Computed values

When Ta4Cr3 in P6/mmm, hexagonal is calculated with DFT-r2SCAN, the DOS within ~0.4 eV of EF is 0.762 states/eV per atom.